Simulation summary

Ru3Zn2Al2 (I4/mmm)
functional: r2SCAN
ΔHf: -0.39 eV atom⁻¹